Calculated properties

(001) monoclinic Y3Ge2Si2 surface (C2/m), slab thickness = 6.7 Å / DFT-LDA (remark: doubtful: it includes the strain energy of another functional's geometry) / surface energy 1.29 J/m2
(101) tetragonal Nb3Pd2 surface (I4/mmm), slab thickness = 8.3 Å / HISS (remark: doubtful: it includes the strain energy of another functional's geometry) / surface energy 2.48 J/m2
(001) monoclinic Ti2NbPd8 surface (C2/m), slab thickness = 12.0 Å / MACE-MPA-0 (machine-learned potential) / surface energy 1.74 J/m2
(11-20) rhombohedral Cd5S2Se3 surface (R3m), slab thickness = 6.3 Å / DFT (r2SCAN) / surface energy 0.42 J/m2